Calculated properties

amorphous In-Zn-O with In:Zn = 2:1, O atom (bonded to 4 In; 3.16 Å from the defect) at an O vacancy holding one H (charge +1; as H on metal; the missing O was bonded to 3 In; nearest metals In at 2.0 Å, In at 2.1 Å, In at 2.8 Å, In at 3.3 Å and In at 3.7 Å) | DFT-r2SCAN (remark: not checked against measurements; a learned potential made the glass; without the cell's charged background, about 0.2 eV higher per unit of positive charge; with the core hole its sign may differ) | O 1s binding energy shift in the initial-state approximation, relative to the O mean in the pristine film: 0.39 eV | defect-induced initial-state shift in the O 1s binding energy of the same atom: 0.12 eV
gaseous GeBrI3⁺, doublet, rearranged, cation of: bromotriiodogermane | ωB97X-D3(BJ) | germanium–bromine distance: 2.227 Å | closest Ge-I distance: 2.411 Å
MgCu₄In (space group F4̄3m, no. 216), r2SCAN structure | PBEsol + Boltzmann transport with a constant mean free path (remark: not checked against measurements) | transverse ordinary magnetoresistance Δρ/ρ0 (three-axis mean, B × mean free path = 100 T·nm): 1.6 % | transverse ordinary magnetoresistance Δρ/ρ0 (three-axis mean, B × mean free path = 1000 T·nm): 45 % | three-axis-averaged longitudinal orbital magnetoresistance at Bλ = 100 T·nm: 0.89 % | three-axis-averaged longitudinal orbital magnetoresistance at Bλ = 1000 T·nm: 22 %
cleavage of free YCl₃(OH₂)⁺ into YCl₂(OH₂) and Cl with the charge retained on the Cl fragment | ωB97M-V//ωB97X-D3(BJ) (remark: not checked against measurements) | 0 K dissociation energy: 8.60 eV
gas-phase reaction WF6 + cyclo[NHSiH2NHSiH2] → W(NHSiH2NHSiH2F)F5, second reactant: a molecular model of a silazane ring of two Si; surface modeled: silicon nitride | PW6B95-D3(BJ)//ωB97X-D3(BJ) (remark: not checked against measurements; a structure keeps a stray imaginary mode) | Δ‡H at 298 K (singlet PES, referenced to separated reactants): -8.6 kJ mol⁻¹
zinc-blende Si₀.₅Ge₀.₅, interstitial F atom, an ordered alloy, charge 0, spin 1/2, about Cs symmetry, nucleus: Ge with 4 Si at 2.38 to 2.41 Å, 3.26 Å from the atom with the most spin | DFT-HSE06 (remark: this charge is never the stable one; the isotropic part lacks core polarization) | isotropic ⁷³Ge hyperfine constant: -17.0 MHz | anisotropic ⁷³Ge hyperfine coupling constant b (A∥ = a + 2b): 0.32 MHz
the reaction Ru(tmm)(CO)3* → Ru(CO)3* + tmm* on Ru(0001) precovered with 1.9 tmm per nm², 1.59 nm² cell, tmm: trimethylenemethane | rev-vdW-DF2 (remark: this method missed its lab check on clean surfaces' barriers; DFT didn't follow the whole path) | forward barrier Ea,fwd, referenced to the adsorbed reactant: 1.18 eV | ETS relative to the gas-phase reactant: -2.02 eV
uncovered (110) face of molybdenum, surface Mo atom (bonded to H and 10 Mo, and to 2 C of the adsorbate; 0.1 Å above the adsorbate-free surface's top heavy atom) beside the adsorbed product of the step ZnEt2 → ZnEt* + Et*, coverage 0.89 per nm² | r2SCAN ΔSCF on r2SCAN+rVV10 geometries (remark: its lab check passed, but had no case like this; the product may have lower forms) | EB(Mo 3d5/2) (EF = 0, calibrated to one experimental line): 227.86 eV | ΔEB(Mo 3d5/2) relative to the substrate line: -0.04 eV | initial-state Mo 3d5/2 chemical shift referenced to the substrate signal: 0.03 eV | relaxation contribution to the Mo 3d5/2 chemical shift with respect to the substrate peak: -0.07 eV
the third transition state in the aqueous cleavage of the Si-Si bond of Si(OH)-Si under the dimer of a nine-atom cage cut from Si(100) and capped with H (a cluster model of silicon) by HF, 3 further explicit waters, etchant at 1 mol/L, associative path; at this point: 2 H transfers | ωB97M-V/SMD//B3LYP-D4 | net atomic charge of the silicon centre from intrinsic atomic orbitals: 1.16 e | net atomic charge of the leaving Si from IAO population analysis: -0.14 e
beta-silicon nitride, Ti on the Si site, charge -1, spin 1/2, about Cs symmetry, nucleus: Si with 4 N at 1.73 to 1.74 Å, 4.58 Å from the atom with the most spin | PBEsol on HSE06 geometries (remark: the isotropic part lacks core polarization) | isotropic HFCC of ²⁹Si: -19.6 MHz | ²⁹Si dipolar hyperfine coupling T (A∥ = a_iso + 2T): -0.93 MHz
hydrogenated amorphous carbon (a-C:H) with 36% H (modelled as C96H54), one HF molecule, at one cell's lowest site, centred 2.6 Å from the nearest atom of the undisturbed glass, closest contact H to C 1.90 Å | r2SCAN on r2SCAN+rVV10 geometries (remark: not checked against measurements; the glass is a bond-switching model) | incorporation energy relative to the isolated gas species (negative if bound): -0.47 eV
a free-standing (100) film of 6 cation layers cut from polar orthorhombic (Pca21) Hf0.5Zr0.5O2, polar axis c, Hf and Zr in alternate planes, with 1 NH3 taken up on each face per 26 Å² cell | one-shot HSE06 on r2SCAN+rVV10 orbitals and geometries (remark: not checked against measurements; sensitive to the arrangement of H; the k-mesh can miss a band edge) | ionization potential (IP) on the positive-polarization side: 6.44 eV | ionization potential of the negatively polarized surface: 6.67 eV | depth of the conduction band minimum below the vacuum level of the positive polar face: 1.54 eV | χ (P⁻ surface): 1.78 eV | calculated bandgap energy (counting any surface states): 4.89 eV